DFT results

Crystal & Symmetry & Functional & Theoretical Eg [eV] \\
\hline
InB & R-3m, rhombohedral & r²SCAN & 0.00 \\
TiVRu4Ge2 & R-3m, rhombohedral & r²SCAN & 0.00 \\